Relaxed structures from a DFT study of Ge on Si's site next to interstitial H in Si3N4 (P63/m)

They can include metastable forms and reference structures, such as a clean host or a free molecule. Learned potentials proposed many of the starting structures, and made any amorphous part.

A periodic cell (GeHN96Si71, charge -3), relaxed in HSE06:
169
Lattice="0 -13.173 0 11.4082 -6.5865 0 -3.8027 6.5865 11.6245" pbc="T T T"
N 8.619 -15.304 0.738
Si 5.389 -14.735 0.723
Si 10.028 -14.334 0.727
N 5.208 -12.977 0.736
N 1.403 -11.176 0.746
N 8.974 -11.234 0.727
Si -0.196 -10.501 0.719
Si 7.398 -10.513 0.728
N 0.017 -8.776 0.728
N 4.851 -8.835 0.739
Si 1.612 -8.095 0.712
Si 9.204 -8.102 0.727
Si 6.247 -7.765 0.704
N 1.401 -6.366 0.721
N 9.044 -6.392 0.733
N 0.983 -2.14 0.735
N 3.758 -2.118 0.727
Si 2.387 -1.12 0.725
N 7.631 -8.813 0.752
Si 3.598 -3.845 0.752
N 5.14 -4.371 0.88
Si 5.986 -5.02 2.11
N 10.399 -17.584 2.177
Si 7.816 -15.847 2.166
N 6.254 -15.093 2.195
N 2.364 -13.362 2.192
N 10.017 -13.377 2.188
Si 5.183 -12.032 2.181
Si 9.808 -11.659 2.18
Si 2.215 -11.641 2.198
N 3.807 -10.984 2.207
N 6.589 -11.013 2.186
Si 4.022 -9.271 2.181
N 10.027 -8.567 2.192
N 2.441 -8.547 2.176
N 6.19 -6.787 2.152
Si 1.369 -5.416 2.175
Si 8.973 -5.424 2.162
N -0.021 -4.387 2.18
N 2.708 -4.35 2.198
N 7.612 -4.383 2.224
Si 0.205 -2.672 2.183
N 8.629 -15.346 3.636
Si 5.398 -14.692 3.629
Si 10.028 -14.331 3.631
N 5.199 -12.965 3.646
N 1.377 -11.191 3.65
N 8.969 -11.207 3.634
Si -0.213 -10.499 3.629
Si 7.385 -10.492 3.634
N 0.004 -8.781 3.632
N 4.823 -8.762 3.637
N 7.598 -8.777 3.637
Si 1.595 -8.104 3.626
Si 9.191 -8.102 3.632
Si 6.219 -7.719 3.606
N 1.405 -6.38 3.626
N 9.022 -6.379 3.633
Si 3.607 -3.925 3.612
N 1.011 -2.164 3.636
N 3.806 -2.197 3.629
Si 2.426 -1.157 3.631
N 5.178 -4.641 3.659
Si 5.172 -12.018 5.097
Si 2.201 -11.654 5.114
N 3.795 -10.975 5.093
N 6.577 -10.993 5.088
Si 4.016 -9.262 5.091
N 2.431 -8.553 5.081
N -1.408 -6.79 5.084
N 6.206 -6.8 5.084
Si 1.384 -5.43 5.078
Si 8.988 -5.431 5.084
Si -1.595 -5.065 5.081
Si 6.013 -5.074 5.083
N -0.003 -4.39 5.074
N 2.783 -4.413 5.08
N 7.607 -4.393 5.107
Si 0.212 -2.672 5.084
Si 7.815 -2.677 5.079
N -1.377 -1.972 5.088
N 6.233 -1.965 5.086
N 2.396 -0.208 5.083
N -1.02 2.178 5.081
N 8.617 -15.34 6.53
N 5.216 -12.965 6.546
N 8.969 -11.202 6.527
Si -0.214 -10.505 6.546
Si 7.381 -10.499 6.547
N -0.001 -8.782 6.524
N 4.82 -8.764 6.543
N 7.611 -8.786 6.54
Si 1.591 -8.113 6.539
Si 9.203 -8.108 6.547
Si -1.384 -7.745 6.535
Si 6.226 -7.748 6.535
N 1.404 -6.388 6.525
N 9.026 -6.381 6.544
N 5.178 -4.631 6.542
Si 3.597 -3.922 6.529
N 1.025 -2.183 6.533
N 3.807 -2.207 6.518
Si 5.395 -1.518 6.539
Si 2.434 -1.152 6.541
N 1.359 -11.228 6.557
N -0.005 -4.418 7.944
Si 5.153 -12.019 8.022
N 3.774 -10.98 7.986
N 6.577 -10.994 7.998
Si 4.008 -9.272 8.012
N 2.424 -8.55 7.988
N -1.438 -6.785 7.977
N 6.221 -6.796 7.981
Si 1.383 -5.444 7.983
Si -1.595 -5.065 7.976
Si 6.01 -5.079 7.993
N 2.798 -4.447 7.974
N 7.588 -4.39 7.997
Si 0.226 -2.709 7.987
Si 7.815 -2.677 7.985
N -1.361 -1.984 7.991
N 6.235 -1.978 7.979
N 2.452 -0.228 7.984
Si -2.43 1.17 7.994
N -1.106 2.266 7.968
Si 2.164 1.508 8.09
H 0.335 -0.251 9.296
N 7.622 -8.776 9.44
N -0.017 -8.708 9.421
N 4.811 -8.715 9.433
Si -1.409 -7.712 9.443
Si 6.225 -7.748 9.443
N 1.407 -6.374 9.437
N 5.171 -4.662 9.446
N -2.403 -4.593 9.425
Si 3.593 -3.941 9.437
N 1.114 -2.393 9.421
N 3.844 -2.25 9.395
Si -2.188 -1.51 9.448
Si 5.403 -1.522 9.441
Si 2.441 -1.23 9.419
N 5.247 0.189 9.446
N 1.232 1.974 9.413
Si -0.247 2.762 9.426
N -2.809 4.438 9.436
Si 7.405 -10.5 9.453
Si 1.601 -8.106 9.458
N -2.396 0.222 9.452
Ge 0.685 0.468 10.705
Si 5.15 -11.979 10.899
N 6.685 -11.062 10.899
N 3.923 -10.937 10.893
Si 4.002 -9.326 10.9
N 2.447 -8.5 10.895
N -1.471 -6.768 10.892
N 6.221 -6.798 10.898
Si 1.389 -5.455 10.906
Si 6.014 -5.084 10.899
Si -1.6 -5.049 10.899
N 0.001 -4.425 10.909
N 2.799 -4.442 10.902
N 7.589 -4.389 10.901
Si 0.248 -2.722 10.892
Si 7.818 -2.677 10.898
N -1.355 -2.006 10.89
N 6.227 -1.989 10.898
N 2.43 -0.377 10.854
Si -2.406 1.195 10.901
N -1.139 2.381 10.894

A periodic cell (GeHN96Si71, charge -2, net moment 1 μB), relaxed in HSE06:
169
Lattice="0 -13.173 0 11.4082 -6.5865 0 -3.8027 6.5865 11.6245" pbc="T T T"
N 8.63 -15.317 0.734
Si 5.399 -14.691 0.719
Si 10.041 -14.322 0.73
N 5.213 -12.963 0.729
N 1.377 -11.195 0.737
N 8.973 -11.236 0.725
Si -0.21 -10.493 0.73
Si 7.393 -10.518 0.732
N 4.896 -8.922 0.748
N 0.014 -8.775 0.734
Si 1.612 -8.097 0.723
Si 9.203 -8.115 0.733
Si 6.245 -7.787 0.728
N 1.392 -6.368 0.722
N 9.043 -6.391 0.73
Si 3.565 -3.845 0.749
N 1.002 -2.154 0.734
N 3.793 -2.14 0.741
Si 2.403 -1.132 0.728
N 7.639 -8.825 0.772
N 5.05 -4.639 0.769
Si 5.965 -5.083 2.112
N 10.376 -17.575 2.181
Si 7.811 -15.859 2.167
N 6.232 -15.137 2.178
N 2.374 -13.376 2.191
N 10.011 -13.377 2.188
Si 5.181 -12.028 2.184
Si 2.203 -11.655 2.189
Si 9.809 -11.658 2.18
N 3.794 -10.999 2.204
N 6.594 -11.026 2.193
Si 4.028 -9.289 2.184
N 2.447 -8.554 2.177
N 10.039 -8.558 2.193
N 6.232 -6.813 2.183
Si 1.367 -5.417 2.178
Si 8.963 -5.431 2.171
N -0.019 -4.387 2.18
N 7.58 -4.396 2.169
N 2.706 -4.337 2.202
Si 0.212 -2.673 2.187
N 8.623 -15.352 3.627
Si 5.394 -14.7 3.629
Si 10.029 -14.333 3.633
N 5.209 -12.976 3.639
N 1.366 -11.203 3.633
N 8.976 -11.21 3.635
Si -0.218 -10.499 3.635
Si 7.392 -10.503 3.638
N 0.006 -8.781 3.631
N 4.832 -8.775 3.637
Si 1.6 -8.105 3.626
Si 9.197 -8.104 3.637
Si 6.231 -7.741 3.628
N 1.408 -6.378 3.627
N 9.018 -6.379 3.635
N 5.165 -4.638 3.628
Si 3.588 -3.919 3.627
N 1.014 -2.168 3.642
N 3.804 -2.199 3.636
Si 2.424 -1.159 3.639
N 7.609 -8.79 3.652
Si 5.177 -12.023 5.09
Si 2.205 -11.657 5.089
N 3.801 -10.98 5.08
N 6.585 -11.003 5.091
Si 4.018 -9.265 5.088
N 2.436 -8.548 5.08
N -1.41 -6.793 5.085
N 6.2 -6.796 5.086
Si 1.379 -5.429 5.081
Si 8.987 -5.428 5.087
Si -1.592 -5.067 5.085
Si 6.007 -5.07 5.07
N -0.003 -4.388 5.081
N 2.779 -4.41 5.088
N 7.601 -4.392 5.085
Si 0.212 -2.67 5.092
Si 7.816 -2.678 5.081
N -1.374 -1.966 5.093
N 6.231 -1.974 5.083
N 2.401 -0.209 5.086
N -1.025 2.184 5.087
N 8.621 -15.341 6.531
N 5.218 -12.97 6.541
N 1.373 -11.22 6.517
N 8.979 -11.196 6.533
Si 7.39 -10.497 6.543
N 0.006 -8.781 6.535
N 4.829 -8.763 6.536
N 7.61 -8.782 6.543
Si 1.596 -8.104 6.536
Si 9.2 -8.101 6.547
Si -1.376 -7.744 6.54
Si 6.228 -7.742 6.535
N 1.396 -6.379 6.529
N 9.015 -6.378 6.542
N 5.174 -4.621 6.532
Si 3.59 -3.911 6.537
N 1.021 -2.175 6.542
N 3.8 -2.196 6.532
Si 5.392 -1.522 6.538
Si -0.201 -10.507 6.552
Si 2.423 -1.139 6.556
Si 5.17 -12.014 7.999
N 3.806 -10.972 7.974
N 6.588 -10.995 7.995
Si 4.013 -9.263 7.994
N 2.45 -8.514 7.977
N -1.429 -6.781 7.983
N 6.215 -6.787 7.981
Si 1.378 -5.44 7.991
Si -1.592 -5.059 7.987
Si 6.013 -5.067 7.984
N -0.001 -4.393 7.979
N 2.786 -4.426 7.986
N 7.596 -4.387 7.991
Si 0.219 -2.676 7.998
Si 7.819 -2.674 7.987
N -1.367 -1.964 7.997
N 6.233 -1.977 7.982
N 2.401 -0.203 8.003
Si -2.422 1.169 7.995
Si 2.177 1.55 8.047
N -1.071 2.224 7.98
N 1.364 2.148 9.338
Si 7.397 -10.493 9.448
N 7.616 -8.775 9.444
N -0.028 -8.729 9.444
N 4.827 -8.72 9.432
Si 1.584 -8.135 9.439
Si -1.401 -7.72 9.447
Si 6.237 -7.732 9.438
N 1.407 -6.388 9.438
N -2.424 -4.606 9.437
N 5.176 -4.643 9.441
Si 3.597 -3.928 9.44
N 1.043 -2.219 9.444
N 3.83 -2.228 9.412
Si 5.402 -1.527 9.442
N 5.24 0.196 9.44
Si -0.181 2.71 9.428
N -2.808 4.439 9.439
Si -2.196 -1.512 9.457
Si 2.455 -1.167 9.457
N -2.396 0.217 9.452
H 2.972 1.915 10.763
Si 5.189 -12.024 10.897
N 6.615 -11.008 10.901
N 3.92 -10.913 10.888
Si 4.024 -9.228 10.892
N 2.446 -8.514 10.898
N -1.45 -6.774 10.902
N 6.214 -6.793 10.898
Si 1.385 -5.446 10.891
Si -1.599 -5.054 10.899
Si 6.013 -5.074 10.896
N -0.001 -4.414 10.889
N 2.795 -4.434 10.894
N 7.592 -4.385 10.897
Si 0.235 -2.704 10.907
Si 7.82 -2.673 10.898
N -1.38 -2.025 10.902
N 6.23 -1.979 10.9
N 2.502 -0.326 10.912
Si -2.412 1.189 10.897
N -1.104 2.329 10.903
Ge 0.66 0.377 11.173

A periodic cell (GeHN96Si71, charge -1), relaxed in HSE06:
169
Lattice="0 -13.173 0 11.4082 -6.5865 0 -3.8027 6.5865 11.6245" pbc="T T T"
N 8.625 -15.306 0.737
Si 5.4 -14.685 0.722
Si 10.04 -14.321 0.732
N 5.214 -12.959 0.728
N 1.382 -11.194 0.74
N 8.983 -11.241 0.724
Si -0.206 -10.496 0.729
Si 7.41 -10.53 0.73
N 0.008 -8.778 0.733
N 4.848 -8.793 0.737
Si 1.602 -8.102 0.723
Si 9.224 -8.116 0.731
Si 6.291 -7.796 0.721
N 1.421 -6.37 0.725
N 9.041 -6.395 0.729
N 1.016 -2.157 0.733
N 3.799 -2.149 0.738
Si 2.413 -1.128 0.731
N 7.658 -8.833 0.755
N 5.023 -4.698 0.754
Si 3.553 -3.85 0.758
Si 5.965 -5.091 2.11
N 10.376 -17.578 2.177
Si 7.809 -15.858 2.168
N 6.227 -15.141 2.177
N 2.386 -13.368 2.193
N 10.019 -13.377 2.188
Si 5.181 -12.02 2.184
Si 9.815 -11.658 2.183
Si 2.211 -11.645 2.194
N 3.803 -10.978 2.193
N 6.592 -11.012 2.184
Si 4.022 -9.263 2.182
N 2.437 -8.551 2.179
N 10.046 -8.559 2.192
N 6.222 -6.819 2.165
Si 1.368 -5.421 2.183
Si 8.963 -5.43 2.168
N -0.014 -4.387 2.18
N 7.574 -4.397 2.157
N 2.706 -4.338 2.206
Si 0.221 -2.674 2.187
N 8.622 -15.353 3.625
Si 5.392 -14.695 3.63
Si 10.027 -14.333 3.632
N 5.207 -12.969 3.637
N 1.371 -11.201 3.645
N 8.975 -11.209 3.634
Si -0.218 -10.5 3.631
Si 7.392 -10.5 3.636
N 0.001 -8.784 3.632
N 4.825 -8.767 3.638
N 7.609 -8.788 3.641
Si 1.593 -8.106 3.631
Si 9.198 -8.105 3.634
Si 6.229 -7.742 3.624
N 1.41 -6.38 3.632
N 9.01 -6.38 3.629
N 5.162 -4.641 3.616
Si 3.585 -3.914 3.633
N 1.017 -2.166 3.642
N 3.803 -2.195 3.639
Si 2.424 -1.152 3.642
Si 5.174 -12.021 5.092
Si 2.2 -11.654 5.109
N 3.795 -10.978 5.095
N 6.58 -11.001 5.087
Si 4.013 -9.264 5.09
N 2.429 -8.555 5.086
N -1.411 -6.792 5.083
N 6.197 -6.798 5.081
Si 1.379 -5.431 5.086
Si 8.981 -5.431 5.081
Si -1.594 -5.066 5.085
Si 6.005 -5.072 5.064
N -0.003 -4.39 5.084
N 2.779 -4.411 5.091
N 7.599 -4.392 5.08
Si 0.212 -2.672 5.09
Si 7.814 -2.676 5.079
N -1.374 -1.967 5.09
N 6.23 -1.968 5.082
N 2.397 -0.206 5.095
N -1.026 2.177 5.08
N 8.622 -15.342 6.527
N 5.208 -12.967 6.544
N 8.975 -11.2 6.535
Si -0.219 -10.501 6.538
Si 7.385 -10.5 6.542
N 0 -8.781 6.53
N 4.82 -8.768 6.544
N 7.606 -8.785 6.539
Si 1.59 -8.109 6.54
Si 9.197 -8.105 6.543
Si -1.381 -7.741 6.535
Si 6.224 -7.746 6.533
N 1.404 -6.383 6.537
N 9.014 -6.38 6.537
N 5.175 -4.625 6.528
Si 3.594 -3.915 6.537
N 1.023 -2.176 6.54
N 3.807 -2.201 6.534
Si 5.396 -1.52 6.538
N 1.358 -11.226 6.557
Si 2.428 -1.154 6.55
Si 5.16 -12.018 8.005
N 3.771 -10.983 8.015
N 6.573 -10.992 7.995
Si 4.007 -9.271 8.001
N 2.424 -8.555 7.993
N -1.418 -6.782 7.982
N 6.216 -6.791 7.978
Si 1.38 -5.433 7.989
Si -1.591 -5.059 7.986
Si 6.012 -5.073 7.98
N 0.001 -4.391 7.982
N 2.79 -4.425 7.988
N 7.592 -4.388 7.99
Si 0.219 -2.675 7.994
Si 7.826 -2.676 7.984
N -1.367 -1.964 7.994
N 6.244 -1.972 7.981
N 2.421 -0.232 8.01
Si -2.435 1.165 7.986
N -1.097 2.249 7.966
Si 2.162 1.496 8.063
Si 7.398 -10.496 9.444
N 7.614 -8.778 9.438
N -0.004 -8.736 9.433
N 4.822 -8.72 9.432
Si 1.597 -8.099 9.448
Si -1.39 -7.715 9.444
Si 6.237 -7.734 9.435
N 1.411 -6.372 9.444
N 5.182 -4.655 9.442
N -2.421 -4.607 9.438
Si 3.608 -3.944 9.441
N 1.046 -2.206 9.438
N 3.855 -2.246 9.419
Si 5.422 -1.529 9.442
N -2.381 0.217 9.446
N 5.239 0.191 9.444
N 1.22 1.889 9.419
Si -0.25 2.736 9.413
N -2.787 4.429 9.438
Si -2.202 -1.516 9.45
Si 2.489 -1.209 9.453
Si 5.204 -12.028 10.899
N 6.622 -11.011 10.899
N 3.938 -10.909 10.898
Si 4.032 -9.221 10.897
N 2.438 -8.534 10.897
N -1.426 -6.772 10.899
N 6.224 -6.797 10.896
Si 1.383 -5.429 10.899
Si 6.023 -5.08 10.895
Si -1.591 -5.046 10.901
N 0.005 -4.389 10.899
N 2.796 -4.425 10.898
N 7.601 -4.389 10.898
Si 0.226 -2.671 10.9
Si 7.834 -2.677 10.898
N -1.388 -2.014 10.899
N 6.249 -1.977 10.898
N 2.513 -0.318 10.9
Ge 0.777 0.578 10.899
Si -2.415 1.176 10.897
H 2.997 1.902 10.899
N -1.104 2.322 10.898

A periodic cell (GeHN96Si71, charge +1), relaxed in HSE06:
169
Lattice="0 -13.173 0 11.4082 -6.5865 0 -3.8027 6.5865 11.6245" pbc="T T T"
N 8.632 -15.334 0.737
Si 5.378 -14.687 0.738
Si 10.051 -14.316 0.734
N 5.212 -12.966 0.727
N 1.387 -11.195 0.728
N 8.982 -11.211 0.727
Si -0.188 -10.49 0.736
Si 7.397 -10.515 0.729
N 0.011 -8.778 0.727
N 4.821 -8.777 0.735
N 7.613 -8.8 0.738
Si 1.605 -8.101 0.727
Si 9.198 -8.126 0.731
Si 6.229 -7.777 0.748
N 1.413 -6.378 0.728
N 9.017 -6.387 0.729
Si 3.545 -3.881 0.748
N 1.017 -2.177 0.725
N 3.788 -2.178 0.724
Si 2.407 -1.139 0.724
N 5.129 -4.584 0.817
N 7.6 -4.391 2.115
N 10.39 -17.581 2.174
Si 7.81 -15.842 2.185
N 6.227 -15.14 2.181
N 2.387 -13.375 2.179
N 10.004 -13.377 2.184
Si 5.184 -12.019 2.182
Si 2.215 -11.652 2.18
Si 9.814 -11.652 2.183
N 3.805 -10.981 2.191
N 6.588 -11.004 2.182
Si 4.012 -9.267 2.186
N 2.431 -8.556 2.182
N 10.036 -8.555 2.181
N 6.2 -6.797 2.183
Si 1.369 -5.433 2.186
Si 8.991 -5.429 2.182
Si 6.007 -5.074 2.217
N -0.006 -4.39 2.178
N 2.758 -4.395 2.196
Si 0.213 -2.677 2.181
N 8.624 -15.354 3.63
Si 5.391 -14.692 3.637
Si 10.028 -14.329 3.635
N 5.209 -12.968 3.634
N 1.374 -11.2 3.626
N 8.977 -11.203 3.633
Si -0.211 -10.497 3.631
Si 7.394 -10.5 3.633
N -0.001 -8.783 3.631
N 4.823 -8.766 3.636
N 7.605 -8.783 3.635
Si 1.591 -8.106 3.632
Si 9.196 -8.107 3.633
Si 6.225 -7.746 3.641
N 1.406 -6.383 3.635
N 9.008 -6.379 3.627
Si 3.584 -3.909 3.643
N 1.018 -2.175 3.631
N 3.802 -2.196 3.631
Si 2.42 -1.156 3.629
N 5.173 -4.618 3.654
Si 5.184 -12.018 5.082
Si 2.209 -11.657 5.071
N 3.801 -10.978 5.11
N 6.584 -10.997 5.086
Si 4.011 -9.261 5.084
N 2.427 -8.558 5.086
N -1.413 -6.793 5.085
N 6.196 -6.793 5.09
Si 1.377 -5.432 5.087
Si 8.983 -5.433 5.083
Si -1.592 -5.067 5.083
Si 6.011 -5.068 5.1
N -0.002 -4.391 5.083
N 2.78 -4.412 5.093
N 7.602 -4.392 5.072
Si 0.21 -2.676 5.082
Si 7.816 -2.676 5.086
N -1.374 -1.967 5.083
N 6.231 -1.97 5.085
N 2.395 -0.206 5.081
N -1.023 2.174 5.078
N 8.624 -15.351 6.536
N 5.21 -12.97 6.536
N 1.368 -11.204 6.518
N 8.98 -11.201 6.535
Si -0.222 -10.493 6.528
Si 7.4 -10.496 6.532
N -0.003 -8.781 6.538
N 4.824 -8.762 6.537
N 7.608 -8.783 6.54
Si 1.585 -8.104 6.532
Si 9.2 -8.106 6.536
Si -1.385 -7.74 6.537
Si 6.233 -7.74 6.539
N 1.406 -6.382 6.539
N 9.01 -6.382 6.535
N 5.175 -4.616 6.547
Si 3.589 -3.915 6.543
N 1.019 -2.177 6.535
N 3.803 -2.198 6.537
Si 5.394 -1.528 6.536
Si 2.422 -1.162 6.529
Si 5.212 -12.031 7.977
N 6.591 -10.993 7.992
Si 4.01 -9.227 7.978
N 2.422 -8.554 7.991
N -1.417 -6.789 7.988
N 6.204 -6.789 7.99
Si 1.381 -5.433 7.99
Si -1.588 -5.065 7.984
Si 6.013 -5.065 7.995
N 0.002 -4.394 7.986
N 2.785 -4.418 7.995
N 7.601 -4.39 7.99
Si 0.21 -2.68 7.985
Si 7.819 -2.677 7.988
N -1.371 -1.968 7.989
N 6.234 -1.97 7.988
N 2.4 -0.211 7.989
Si -2.432 1.153 7.986
Si 2.186 1.503 7.953
N -1.042 2.19 7.977
N 3.803 -10.976 8.055
Si 7.418 -10.491 9.436
N -0.013 -8.767 9.446
N 7.614 -8.779 9.445
N 4.82 -8.734 9.439
Si 1.577 -8.1 9.439
Si -1.394 -7.727 9.443
Si 6.247 -7.728 9.441
N 1.41 -6.381 9.446
N -2.416 -4.609 9.439
N 5.18 -4.623 9.45
Si 3.594 -3.927 9.446
N 1.019 -2.188 9.438
N 3.811 -2.211 9.435
Si -2.199 -1.516 9.443
Si 5.398 -1.539 9.44
Si 2.425 -1.189 9.429
N -2.391 0.208 9.443
N 5.228 0.202 9.443
N 1.33 1.993 9.369
Si -0.252 2.701 9.426
N -2.785 4.41 9.444
H 3.85 -10.956 9.691
N 3.873 -10.945 10.757
Si 5.294 -12.07 10.908
N 6.626 -11.001 10.899
Si 4.03 -9.143 10.91
N 2.416 -8.562 10.902
N -1.424 -6.782 10.896
N 6.203 -6.793 10.9
Si 1.381 -5.431 10.899
Si -1.587 -5.059 10.895
Si 6.018 -5.066 10.901
N 0.003 -4.391 10.898
N 2.787 -4.417 10.9
N 7.609 -4.391 10.897
Si 0.216 -2.678 10.898
Si 7.819 -2.677 10.897
N -1.365 -1.964 10.897
N 6.232 -1.969 10.898
N 2.409 -0.282 10.902
Si -2.421 1.154 10.898
Ge 2.114 1.491 10.918
N -1.014 2.179 10.898

A periodic cell (GeHN96Si71, charge +1), relaxed in HSE06:
169
Lattice="0 -13.173 0 11.4082 -6.5865 0 -3.8027 6.5865 11.6245" pbc="T T T"
N 8.624 -15.358 0.737
Si 5.389 -14.716 0.739
Si 10.032 -14.345 0.742
N 1.367 -11.222 0.737
N 8.986 -11.215 0.737
Si -0.211 -10.507 0.742
N 0.003 -8.796 0.741
N 4.817 -8.777 0.734
N 7.603 -8.8 0.668
Si 1.592 -8.121 0.736
Si 9.196 -8.114 0.737
Si 6.216 -7.758 0.737
N 1.415 -6.397 0.731
N 9.011 -6.392 0.732
N 5.179 -4.624 0.734
Si 3.59 -3.927 0.73
N 1.018 -2.185 0.735
N 3.799 -2.214 0.737
Si 2.424 -1.168 0.735
N 5.184 -12.996 0.75
Si 7.398 -10.521 0.77
N 10.386 -17.597 2.189
Si 7.817 -15.862 2.188
N 6.229 -15.162 2.189
N 2.395 -13.393 2.187
N 10.001 -13.392 2.191
Si 5.177 -12.036 2.196
Si 2.209 -11.667 2.187
Si 9.819 -11.669 2.196
N 3.802 -10.991 2.187
N 6.585 -11.016 2.207
Si 4.011 -9.276 2.191
N 2.428 -8.573 2.186
N 10.028 -8.573 2.182
N 6.201 -6.809 2.182
Si 1.38 -5.448 2.182
Si 8.987 -5.444 2.191
Si 6.017 -5.08 2.184
N 0.001 -4.405 2.188
N 2.782 -4.426 2.178
N 7.606 -4.405 2.185
Si 0.209 -2.69 2.185
N 8.624 -15.361 3.64
Si 5.393 -14.707 3.638
Si 10.029 -14.341 3.642
N 5.209 -12.984 3.647
N 1.373 -11.217 3.638
N 8.981 -11.216 3.645
Si -0.213 -10.512 3.64
N -0.001 -8.797 3.642
N 4.822 -8.775 3.639
N 7.605 -8.798 3.624
Si 1.59 -8.124 3.637
Si 9.196 -8.121 3.638
Si 6.224 -7.757 3.637
N 1.407 -6.398 3.632
N 9.014 -6.397 3.639
N 5.179 -4.632 3.634
Si 3.594 -3.93 3.623
N 1.016 -2.188 3.638
Si 2.419 -1.17 3.634
Si 7.396 -10.514 3.653
N 3.801 -2.212 3.66
Si 5.182 -12.026 5.092
Si 2.211 -11.658 5.087
N 3.803 -10.989 5.093
N 6.584 -11.01 5.1
Si 4.014 -9.272 5.092
N 2.428 -8.573 5.09
N -1.41 -6.805 5.094
N 6.199 -6.807 5.088
Si 1.371 -5.453 5.082
Si 8.988 -5.448 5.091
Si -1.594 -5.082 5.096
Si 6.02 -5.084 5.083
N -0.002 -4.406 5.094
N 2.781 -4.43 5.07
N 7.607 -4.406 5.09
Si 0.205 -2.692 5.085
Si 7.823 -2.693 5.09
N -1.377 -1.986 5.09
N 6.231 -1.988 5.092
N 2.394 -0.216 5.088
N -1.02 2.16 5.092
N 8.625 -15.359 6.543
N 1.375 -11.208 6.539
N 8.974 -11.22 6.547
Si -0.214 -10.511 6.542
Si 7.395 -10.507 6.547
N -0.003 -8.799 6.547
N 4.822 -8.772 6.544
N 7.609 -8.795 6.538
Si 1.587 -8.129 6.54
Si 9.198 -8.12 6.542
Si -1.378 -7.753 6.544
Si 6.229 -7.759 6.539
N 1.385 -6.407 6.531
N 9.021 -6.396 6.544
N 5.185 -4.628 6.542
Si 3.593 -3.956 6.506
N 1.012 -2.191 6.543
Si 5.419 -1.516 6.533
Si 2.391 -1.154 6.529
N 5.209 -12.975 6.551
N 3.801 -2.208 6.608
N 2.742 -4.451 7.922
Si 5.188 -12.008 7.994
N 3.803 -10.982 7.999
N 6.586 -10.997 7.999
Si 4.015 -9.262 7.998
N 2.427 -8.566 7.997
N -1.409 -6.806 8
N 6.207 -6.812 7.992
Si 1.337 -5.467 7.98
Si -1.611 -5.084 8.001
Si 6.044 -5.094 7.983
N -0.02 -4.407 8.002
N 7.622 -4.405 7.988
Si 0.198 -2.697 7.992
Si 7.834 -2.695 7.994
N -1.375 -1.982 7.998
N 6.241 -1.972 7.998
N 2.368 -0.206 7.99
Si -2.408 1.136 7.996
Si 2.21 1.533 7.991
N -1.012 2.161 7.998
H 3.807 -2.157 8.245
N 3.81 -2.132 9.31
N -2.387 0.191 9.45
Si -0.21 2.666 9.449
Si 7.39 -10.504 9.456
N 0.001 -8.793 9.453
N 4.821 -8.764 9.452
N 7.607 -8.793 9.451
Si 1.593 -8.12 9.452
Si -1.378 -7.754 9.452
Si 6.23 -7.752 9.453
N 1.409 -6.389 9.453
N 5.251 -4.655 9.456
N -2.444 -4.638 9.453
Ge 3.568 -4.024 9.471
N 1.017 -2.202 9.455
Si -2.212 -1.533 9.452
Si 5.494 -1.463 9.463
Si 2.327 -1.095 9.462
N 5.234 0.224 9.457
N 1.378 1.963 9.45
N -2.785 4.399 9.452
Si 5.187 -12.008 10.919
N 3.804 -10.979 10.905
N 6.585 -10.996 10.912
Si 4.016 -9.261 10.907
N 2.426 -8.566 10.907
N -1.408 -6.807 10.905
N 6.209 -6.813 10.913
Si 1.33 -5.47 10.926
Si -1.613 -5.085 10.906
Si 6.046 -5.094 10.927
N -0.024 -4.409 10.904
N 7.624 -4.407 10.915
Si 0.197 -2.699 10.916
Si 7.833 -2.697 10.909
N -1.376 -1.983 10.904
N 6.236 -1.984 10.909
N 2.385 -0.205 10.913
Si -2.407 1.135 10.904
Si 2.213 1.533 10.908
N -1.012 2.161 10.9
N 2.731 -4.45 10.995
